r²SCAN run on HfAgGa2 [P4/mmm] finished: formation energy from the elements = -0.31 eV/atom
DFT-LDA run on Li2Ba2PAs [P-6m2] finished: elastic modulus C13 = 28.04 GPa, elastic modulus C33 = 67.11 GPa, elastic modulus C44 = 34.69 GPa, Poisson's ratio from the Hill-averaged bulk and shear moduli = 0.211, polycrystalline longitudinal elastic wave velocity vl = 4.448 km/s, vt (polycrystal) = 2.693 km/s
r²SCAN run on LiCo2Ge [Fm-3m] finished: theoretical bandgap = 0.00 eV
HSE06+BSE run on rock-salt magnesium selenide, ε_[111] = -3%, uniaxial finished: real part of the complex refractive index at 589 nm with excitonic effects = 2.766 [expt.: unstrained MgSe (rock salt, Fm-3m): refractive index = 2.44 (at 589 nm)]
HSE run on Ba2LuPO6 [Fm-3m] (remark: doubtful) finished: hole conductivity effective mass (directional harmonic mean) = 1.651 mₑ
SevenNet-0 (machine-learned potential) run on LuTaAs2 [P63/mmc] finished: formation energy from the elements = -0.72 eV/atom
HSE run on Cd2Si2AsP3 [C2], on the lattice of Cd2Ge2AsP3 (remark: without LO-TO splitting) finished: maximum zone-center phonon frequency (no LO-TO splitting) = 446 cm-1
HSEsol run on Ge5SSe3Te [R3m], +0.5% biaxial strain parallel to (0001) finished: theoretical direct gap Eg,dir = 0.640 eV
OFR2 run on Sr2CaAl [P4/mmm] finished: N(E) within ~0.2 eV of EF = 0.786 states/eV per atom, average vF = 3.593 10⁵ m/s
M06-SX run on Ga5Al3As8 [Amm2] finished: theoretical bandgap = 1.95 eV
HSEsol run on TiCoAgCu [P4mm], pressure: 6 GPa finished: N(E) within ~0.2 eV of EF = 0.700 states/eV per atom, average vF = 2.747 10⁵ m/s
r²SCAN run on KLuSe2 [P-3m1], -2% biaxial strain parallel to (10-10) finished: c = 7.651 Å, mass density = 5.633 g cm⁻³, mean distance to the closest neighbouring atom = 2.923 Å, distance from potassium to the closest atom in its first coordination shell = 3.264 Å, maximum first-shell bond length around potassium = 3.269 Å, out-of-plane strain normal to (10-10) = 1.140 %
HSE run on Sr2PdCuAs2 [P-6m2] finished: lowest zone-center optical phonon frequency (negative if imaginary) = 69.03 cm-1
PET-OMat-S+D3(BJ) (machine-learned potential) run on Sc3InN4 [Pmmm], +1.2% biaxial strain parallel to (010) finished: strain energy Es = 4.049 meV atom⁻¹, average in-plane stress (σxx + σyy)/2 (tensile > 0) = 4.513 GPa
PBEsol+D3 run on 3C-silicon carbide, ε_biax = +1.5% in the (110) plane, all other strains zero finished: strain energy Es = 8.432 meV atom⁻¹, average in-plane stress (σxx + σyy)/2 (tensile > 0) = 8.336 GPa
GGA-PBEsol run on SrMgAuGa [R3m] finished: N(E) within ~0.2 eV of EF = 0.601 states/eV per atom, isotropic shear modulus μ (Hill approximation) = 21.28 GPa, polycrystalline Young's modulus (Hill) = 53.70 GPa, elastic modulus C11 = 114.8 GPa, elastic modulus C12 = 38.47 GPa, elastic modulus C13 = 17.25 GPa